PBE gives CoC2N2S2 (C2/m) a theoretical energy gap between occupied and unoccupied states of 0.000 eV.
PBE predicts that a neutral Al vacancy (next to 1 As and 3 Sb) in In4Al2As3Sb3 (P3m1) (36-atom cell) has a theoretical energy gap between occupied and unoccupied states of 0.000 eV.
HSE06@PBE gives a Sn-on-Ge substitution (SnGe) (site 4 of 5) in Ge₅Si₉ (R3m) (on 1 of 15 sublattice sites) a theoretical energy gap between occupied and unoccupied states of 0.771 eV.
r2SCAN gives Ge substituting for Ga (site 1 of 2) in Ga4AlSb5 (Imm2) (25% Ge) (remark: doubtful) a theoretical energy gap between occupied and unoccupied states of 0.000 eV.
revTPSS gives the neutral W vacancy (VW) (next to 3 S and 3 Te) in W₂S₂SeTe (P3m1) (24 atoms per supercell) a theoretical energy gap between occupied and unoccupied states of 0.000 eV.
HSE06 gives a vanadium-on-Pt substitution in vacancy-ordered double perovskite Cs₂PtBr₆ (on 1 of 4 sublattice sites) a theoretical energy gap between occupied and unoccupied states of 1.748 eV, a net magnetic moment of the simulation cell (spin only) of 1 μB and a highest spin moment of any atom of 1.102 μB.
AM05 gives Nb2AsP (P1) a theoretical energy gap between occupied and unoccupied states of 0.000 eV.
vdW-DF-cx predicts that Ga₃SbAs₂ (P3m1) has a theoretical energy gap between occupied and unoccupied states of 0.000 eV.
HSEsol gives a neutral Re vacancy in ReAg2Cl6 (R-3) (36-atom cell) (remark: not the ground state) a theoretical energy gap between occupied and unoccupied states of 0.226 eV, a net magnetic moment of the simulation cell (spin only) of 5 μB and a highest spin moment of any atom of 1.903 μB.
LDA gives SnSi₃ (P4̄m2) a theoretical energy gap between occupied and unoccupied states of 0.118 eV.
HSE06 gives the neutral Ge vacancy (VGe) (site 2 of 7) in Ge₇Si₅ (P3m1) (48 atoms per supercell) (remark: doubtful: the moment doesn't fit the electron count, so bands are partly filled on this k-mesh) a theoretical energy gap between occupied and unoccupied states of 0.000 eV, a net magnetic moment of the simulation cell (spin only) of 1 μB and a highest spin moment of any atom of 0.187 μB.
WC gives a Se-on-P substitution (SeP) in LiHgP (R3m) (25% Se doping, +3% biaxial strain in the (111) plane) a theoretical energy gap between occupied and unoccupied states of 0.000 eV.
PBE gives a Sn-on-P substitution (SnP) in TlAlPAs (Pmm2) (on 1 of 8 sublattice sites) a theoretical energy gap between occupied and unoccupied states of 0.000 eV.
LDA gives neutral antisite Ga on the Sb sublattice (GaSb) (site 1 of 3) in Ga₂Al₂AsSb₃ (Pm) (32 atoms per supercell) a theoretical energy gap between occupied and unoccupied states of 0.000 eV.
PBE gives an ultrathin sheet of GeBi₂S₂Te₂ a theoretical energy gap between occupied and unoccupied states of 0.090 eV.
LDA gives a Zn-on-Al substitution (ZnAl) (site 3 of 4) in Al₄TeSeS₂ (P3m1) (on 1 of 16 sublattice sites) a theoretical energy gap between occupied and unoccupied states of 0.000 eV.
PBE gives a Cd-on-Al substitution (CdAl) (site 3 of 4) in InAl₄Sb₅ (Cm) (on 1 of 12 sublattice sites) a theoretical energy gap between occupied and unoccupied states of 0.000 eV.
PBE predicts that a Pb-on-Ga substitution (PbGa) in In₃GaO₆ (R3) (on 1 of 4 sublattice sites) has a theoretical energy gap between occupied and unoccupied states of 0.000 eV.
PBE+D3(BJ) gives Sb2Se2Te (R3m) (under +3% of biaxial strain in the (0001) plane) a theoretical energy gap between occupied and unoccupied states of 0.182 eV.
PBE+D3(BJ) gives a neutral C interstitial in BiTe (P-3m1) (36-atom cell) a theoretical energy gap between occupied and unoccupied states of 0.000 eV.
PW91 predicts that a C-on-N substitution (CN) (next to 1 Al and 5 Sc) in Sc₆InAlN₈ (Pmmm) (12.5% C substitution) has a theoretical energy gap between occupied and unoccupied states of 0.000 eV.
PW91 predicts that a Ga-on-Cd substitution (GaCd) (next to 1 S and 5 Se) in Pb₂Cd₂SSe₃ (Pm) (25% Ga substitution) has a theoretical energy gap between occupied and unoccupied states of 0.000 eV.
HSEsol gives N substituting for O (next to 1 Cd and 3 Mg) in MgCdZnO3 (P1) (1 in 12) a theoretical energy gap between occupied and unoccupied states of 1.551 eV, a net magnetic moment of the simulation cell (spin only) of 1 μB and a highest spin moment of any atom of 0.512 μB.
PBEsol gives In5AlN6 (P-4m2) a theoretical energy gap between occupied and unoccupied states of 0.000 eV.
PBEsol gives an I-on-S substitution (IS) (site 2 of 4) in HgZnS₂ (P2) (8.33% I substitution) a theoretical energy gap between occupied and unoccupied states of 0.000 eV.
LDA gives the neutral Bi vacancy (VBi) (site 2 of 2) in Bi₂Sb₄Te₉ (P1) (30 atoms per supercell) a theoretical energy gap between occupied and unoccupied states of 0.000 eV.
optB88-vdW gives GeSb₂Se₂Te₂ (R3m) a theoretical energy gap between occupied and unoccupied states of 0.106 eV.
rVV10 gives a Sb-on-W substitution (SbW) (site 1 of 3) in W₃MoSe₇Te (Cm) (on 1 of 6 sublattice sites) a theoretical energy gap between occupied and unoccupied states of 0.000 eV.
HSE06 gives a C-on-N substitution (CN) (4-fold site) in MgSiN₂ (P3m1) (on 1 of 18 sublattice sites) a theoretical energy gap between occupied and unoccupied states of 0.000 eV, a net magnetic moment of the simulation cell (spin only) of 1 μB and a highest spin moment of any atom of 0.370 μB.
PBE+D3(BJ) gives Sb₄Se₃Te₃ (Pm) a theoretical energy gap between occupied and unoccupied states of 0.164 eV.
BLYP+D3(BJ) predicts that neutral antisite Bi on the Sb sublattice (BiSb) in Bi₂Sb₂Se₃Te₃ (P1̄) (30 atoms per supercell) (remark: doubtful: the k-points may have missed a band edge, or a crossing of bands) has a theoretical energy gap between occupied and unoccupied states of 0.041 eV.
PBE predicts that an Al-on-Ge substitution (AlGe) (next to 1 Ge and 3 Si) in Ge₃Si (P6₃mc) (biaxial ε_∥ = -1.6% on (0001), doping level 1/24) has a theoretical energy gap between occupied and unoccupied states of 0.000 eV.